DFT results

When a complex of a fluorine interstitial defect and indium-site molybdenum in bixbyite indium sesquioxide (Ia$\bar{3}$, no. 206) (charge 0, spin 1, on the In site with 6 O at a mean 2.19 Å, about C1 symmetry, nucleus: In with 6 O at 2.17 to 2.22 Å, 3.39 Å from the atom with the most spin) is calculated with PBEsol on HSE06 geometries, the ¹¹⁵In nuclear quadrupole coupling constant is 159 MHz and the atomic spin population (Voronoi partitioning) is 0.013 electrons.